First-principles data

HSE06 with spin–orbit coupling predicts that conduction electrons in CaCl2-type CaBr₂ has a (S²σ/τ)_max at T = 300 K subject to abs(S) ≥ 100 μV/K of 6.2 ×10¹⁰ W/(m K² s) and a (S²σ/τ)_max at T = 600 K subject to abs(S) ≥ 100 μV/K of 30 ×10¹⁰ W/(m K² s).
r²SCAN with spin–orbit coupling gives holes in α'-Sr₂SiO₄ a maximum power factor per unit relaxation time (PF/τ) at 600 K of 25 ×10¹⁰ W/(m K² s) and a maximum power factor per unit relaxation time (PF/τ) at 900 K of 28 ×10¹⁰ W/(m K² s).
HSE06 with spin–orbit coupling gives holes in Ba3ZnTa2O9 in P-3m1 a maximum power factor per unit relaxation time (PF/τ) at 300 K of 40 ×10¹⁰ W/(m K² s), a maximum power factor per unit relaxation time (PF/τ) at 600 K of 63 ×10¹⁰ W/(m K² s) and a maximum power factor per unit relaxation time (PF/τ) at 900 K of 68 ×10¹⁰ W/(m K² s).
HSE06 with spin–orbit coupling predicts that holes in SrCuSbTe₃ in P2₁/m has a maximum power factor per unit relaxation time (PF/τ) at 900 K of 22 ×10¹⁰ W/(m K² s).
r²SCAN with spin–orbit coupling gives electrons in α-TiNI in Pmmn (remark: The undoped crystal's own electrons and holes change the coefficient by 10 μV/K or more up to 10¹⁹ per cm³ at 300 K, up to 10²⁰ at 600 K and up to 10²⁰ at 900 K, and the second set's often at heavier doping and lower temperature too. Those values, of which some even have their sign reversed, hang on the gap, and on giving electrons and holes the same relaxation time. r2SCAN usually makes a gap too narrow. HSE06 gives these bands a gap of 0.47 eV) a (S²σ/τ)_max at T = 600 K subject to abs(S) ≥ 100 μV/K of 7.0 ×10¹⁰ W/(m K² s).
r²SCAN with spin–orbit coupling gives holes in BaSrYNbO6 in P-1 a maximum power factor per unit relaxation time (PF/τ) at 900 K of 37 ×10¹⁰ W/(m K² s).
r²SCAN with spin–orbit coupling gives holes in Sr₃La₄O₉ in Cc a maximum power factor per unit relaxation time (PF/τ) at 600 K of 13 ×10¹⁰ W/(m K² s) and a maximum power factor per unit relaxation time (PF/τ) at 900 K of 14 ×10¹⁰ W/(m K² s).
r²SCAN with spin–orbit coupling predicts that electrons in C8H7CuO2S in Pc (remark: The undoped crystal's own electrons and holes change the coefficient by 10 μV/K or more up to 10¹⁸ per cm³ at 900 K, and the second set's often at heavier doping and lower temperature too. Those values hang on the gap, and on giving electrons and holes the same relaxation time. r2SCAN usually makes a gap too narrow. HSE06 gives these bands a gap of 2.22 eV) has a maximum power factor per unit relaxation time (PF/τ) at 300 K of 3.3 ×10¹⁰ W/(m K² s), a maximum power factor per unit relaxation time (PF/τ) at 600 K of 6.7 ×10¹⁰ W/(m K² s) and a maximum power factor per unit relaxation time (PF/τ) at 900 K of 9.3 ×10¹⁰ W/(m K² s).
HSE06 with spin–orbit coupling predicts that conduction electrons in MgTi₂O₂(PO₄)₂ in P2₁/c (remark: The electrons are so heavy that they may hop rather than move in bands, which the calculation assumes) has a maximum power factor per unit relaxation time (PF/τ) at 300 K of 6.6 ×10¹⁰ W/(m K² s), a maximum power factor per unit relaxation time (PF/τ) at 600 K of 8.5 ×10¹⁰ W/(m K² s) and a maximum power factor per unit relaxation time (PF/τ) at 900 K of 9.0 ×10¹⁰ W/(m K² s).
r²SCAN with spin–orbit coupling gives electrons in Y2Cu2O2SeS in P4mm a maximum power factor per unit relaxation time (PF/τ) at 300 K of 2.8 ×10¹⁰ W/(m K² s).
r²SCAN with spin–orbit coupling gives holes in Ba₄Bi₂O₉ in P-1 (remark: The undoped crystal's own electrons and holes change the coefficient by 10 μV/K or more up to 10¹⁸ per cm³ at 900 K, and the second set's often at heavier doping and lower temperature too. Those values hang on the gap, and on giving electrons and holes the same relaxation time. r2SCAN usually makes a gap too narrow; The holes are so heavy that they may hop rather than move in bands, which the calculation assumes) a maximum power factor per unit relaxation time (PF/τ) at 600 K of 3.6 ×10¹⁰ W/(m K² s) and a maximum power factor per unit relaxation time (PF/τ) at 900 K of 4.9 ×10¹⁰ W/(m K² s).
HSE06 with spin–orbit coupling gives electrons in LiP in P21/c a (S²σ/τ)_max at T = 600 K subject to abs(S) ≥ 100 μV/K of 23 ×10¹⁰ W/(m K² s).
HSE06 with spin–orbit coupling predicts that conduction electrons in BaMg₂Sn₂ in P4/nmm has a maximum power factor per unit relaxation time (PF/τ) at 600 K of 0.075 ×10¹⁰ W/(m K² s) and a maximum power factor per unit relaxation time (PF/τ) at 900 K of 0.076 ×10¹⁰ W/(m K² s).
r²SCAN with spin–orbit coupling gives holes in NaNbS₂ in P6₃/mmc (remark: The undoped crystal's own electrons and holes change the coefficient by 10 μV/K or more up to 10¹⁹ per cm³ at 900 K, and the second set's often at heavier doping and lower temperature too. Those values hang on the gap, and on giving electrons and holes the same relaxation time. r2SCAN usually makes a gap too narrow. HSE06 gives these bands a gap of 1.12 eV) a maximum power factor per unit relaxation time (PF/τ) at 600 K of 22 ×10¹⁰ W/(m K² s).
r²SCAN with spin–orbit coupling predicts that conduction electrons in PdSi₃P₂ in P1 (remark: The undoped crystal's own electrons and holes change the coefficient by 10 μV/K or more up to 10¹⁸ per cm³ at 300 K, up to 10¹⁹ at 600 K and up to 10²⁰ at 900 K, and the second set's often at heavier doping and lower temperature too. Those values hang on the gap, and on giving electrons and holes the same relaxation time. r2SCAN usually makes a gap too narrow. HSE06 gives these bands a gap of 0.35 eV) has a maximum power factor per unit relaxation time (PF/τ) at 300 K of 11 ×10¹⁰ W/(m K² s), a maximum power factor per unit relaxation time (PF/τ) at 600 K of 32 ×10¹⁰ W/(m K² s) and a maximum power factor per unit relaxation time (PF/τ) at 900 K of 53 ×10¹⁰ W/(m K² s).
r²SCAN with spin–orbit coupling predicts that conduction electrons in tsumoite (BiTe) (remark: The undoped crystal's own electrons and holes change the coefficient by 10 μV/K or more up to 10²⁰ per cm³ at 300 K, up to 10²⁰ at 600 K and up to 10²⁰ at 900 K, and the second set's often at heavier doping and lower temperature too. Those values, of which some even have their sign reversed, hang on the overlap, and on giving electrons and holes the same relaxation time. r2SCAN can close a real gap. HSE06 gives these bands no gap) has a maximum power factor per unit relaxation time (PF/τ) at 300 K of 10 ×10¹⁰ W/(m K² s) and a maximum power factor per unit relaxation time (PF/τ) at 600 K of 23 ×10¹⁰ W/(m K² s).
r²SCAN with spin–orbit coupling gives electrons in BaCaSi in Pnma (remark: The undoped crystal's own electrons and holes change the coefficient by 10 μV/K or more up to 10¹⁸ per cm³ at 600 K and up to 10¹⁹ at 900 K, and the second set's often at heavier doping and lower temperature too. Those values hang on the gap, and on giving electrons and holes the same relaxation time. r2SCAN usually makes a gap too narrow. HSE06 gives these bands a gap of 0.68 eV) a (S²σ/τ)_max at T = 300 K subject to abs(S) ≥ 100 μV/K of 2.5 ×10¹⁰ W/(m K² s).
HSE06 with spin–orbit coupling gives conduction electrons in CaO₂ in I4/mmm a maximum power factor per unit relaxation time (PF/τ) at 300 K of 15 ×10¹⁰ W/(m K² s), a maximum power factor per unit relaxation time (PF/τ) at 600 K of 55 ×10¹⁰ W/(m K² s) and a maximum power factor per unit relaxation time (PF/τ) at 900 K of 110 ×10¹⁰ W/(m K² s).
r²SCAN with spin–orbit coupling gives conduction electrons in Sc₄OsCl₄ in C2/c (remark: The undoped crystal's own electrons and holes change the coefficient by 10 μV/K or more up to 10¹⁹ per cm³ at 600 K and up to 10²⁰ at 900 K, and the second set's often at heavier doping and lower temperature too. Those values, of which some even have their sign reversed, hang on the gap, and on giving electrons and holes the same relaxation time. r2SCAN usually makes a gap too narrow. HSE06 gives these bands a gap of 1.30 eV; The electrons are so heavy that they may hop rather than move in bands, which the calculation assumes) a maximum power factor per unit relaxation time (PF/τ) at 300 K of 11 ×10¹⁰ W/(m K² s) and a maximum power factor per unit relaxation time (PF/τ) at 600 K of 14 ×10¹⁰ W/(m K² s).
HSE06 with spin–orbit coupling predicts that holes in NASICON-type RbSn₂(PO₄)₃ (remark: The holes are so heavy that they may hop rather than move in bands, which the calculation assumes) has a maximum power factor per unit relaxation time (PF/τ) at 300 K of 5.1 ×10¹⁰ W/(m K² s), a maximum power factor per unit relaxation time (PF/τ) at 600 K of 5.7 ×10¹⁰ W/(m K² s) and a maximum power factor per unit relaxation time (PF/τ) at 900 K of 6.4 ×10¹⁰ W/(m K² s).
HSE06 with spin–orbit coupling gives holes in Sb₂O₅ in C2/c a maximum power factor per unit relaxation time (PF/τ) at 300 K of 14 ×10¹⁰ W/(m K² s), a maximum power factor per unit relaxation time (PF/τ) at 600 K of 25 ×10¹⁰ W/(m K² s) and a maximum power factor per unit relaxation time (PF/τ) at 900 K of 28 ×10¹⁰ W/(m K² s).
HSE06 with spin–orbit coupling gives electrons in SrTiO3 in P21/m (remark: The electrons are so heavy that they may hop rather than move in bands, which the calculation assumes) a maximum power factor per unit relaxation time (PF/τ) at 300 K of 8.6 ×10¹⁰ W/(m K² s), a maximum power factor per unit relaxation time (PF/τ) at 600 K of 13 ×10¹⁰ W/(m K² s) and a maximum power factor per unit relaxation time (PF/τ) at 900 K of 15 ×10¹⁰ W/(m K² s).
DFT-HSE06 predicts that holes in Cu₃Ta₇O₁₉ in P6₃/m has a maximum power factor per unit relaxation time (PF/τ) at 300 K of 9.1 ×10¹⁰ W/(m K² s), a maximum power factor per unit relaxation time (PF/τ) at 600 K of 15 ×10¹⁰ W/(m K² s) and a maximum power factor per unit relaxation time (PF/τ) at 900 K of 17 ×10¹⁰ W/(m K² s).
r²SCAN with spin–orbit coupling predicts that conduction electrons in Bi₂Sn₃Te₂S₄ in R-3m (remark: The undoped crystal's own electrons and holes change the coefficient by 10 μV/K or more up to 10¹⁹ per cm³ at 300 K, up to 10¹⁹ at 600 K and up to 10²⁰ at 900 K, and the second set's often at heavier doping and lower temperature too. Those values, of which some even have their sign reversed, hang on the gap, and on giving electrons and holes the same relaxation time. r2SCAN usually makes a gap too narrow. HSE06 gives these bands a gap of 0.12 eV) has a maximum power factor per unit relaxation time (PF/τ) at 300 K of 8.4 ×10¹⁰ W/(m K² s), a maximum power factor per unit relaxation time (PF/τ) at 600 K of 21 ×10¹⁰ W/(m K² s) and a maximum power factor per unit relaxation time (PF/τ) at 900 K of 31 ×10¹⁰ W/(m K² s).
r²SCAN with spin–orbit coupling gives holes in AgSO3F in P21 (remark: The holes are so heavy that they may hop rather than move in bands, which the calculation assumes) a maximum power factor per unit relaxation time (PF/τ) at 900 K of 9.9 ×10¹⁰ W/(m K² s).
r²SCAN with spin–orbit coupling gives conduction electrons in 10H-SiC in P3m1 a maximum power factor per unit relaxation time (PF/τ) at 600 K of 26 ×10¹⁰ W/(m K² s) and a maximum power factor per unit relaxation time (PF/τ) at 900 K of 43 ×10¹⁰ W/(m K² s).
HSE06 with spin–orbit coupling gives electrons in ZrSe5 in Cmcm a maximum power factor per unit relaxation time (PF/τ) at 300 K of 17 ×10¹⁰ W/(m K² s).
r²SCAN with spin–orbit coupling predicts that conduction electrons in alpha-ZnP₂ has a maximum power factor per unit relaxation time (PF/τ) at 300 K of 6.4 ×10¹⁰ W/(m K² s), a maximum power factor per unit relaxation time (PF/τ) at 600 K of 15 ×10¹⁰ W/(m K² s) and a maximum power factor per unit relaxation time (PF/τ) at 900 K of 29 ×10¹⁰ W/(m K² s).
HSE06 with spin–orbit coupling predicts that holes in Ca₃La₄O₉ in R3 has a maximum power factor per unit relaxation time (PF/τ) at 900 K of 14 ×10¹⁰ W/(m K² s).
HSE06 with spin–orbit coupling predicts that holes in Sn2S3 in P21/m has a maximum power factor per unit relaxation time (PF/τ) at 600 K of 18 ×10¹⁰ W/(m K² s).
r²SCAN with spin–orbit coupling gives holes in Cs₂UO₂Br₄ in P2₁/c (remark: The holes are so heavy that they may hop rather than move in bands, which the calculation assumes) a maximum power factor per unit relaxation time (PF/τ) at 600 K of 2.9 ×10¹⁰ W/(m K² s).
HSE06 with spin–orbit coupling predicts that conduction electrons in As₂TeSe₂ in C2/m has a (S²σ/τ)_max at T = 900 K subject to abs(S) ≥ 100 μV/K of 48 ×10¹⁰ W/(m K² s).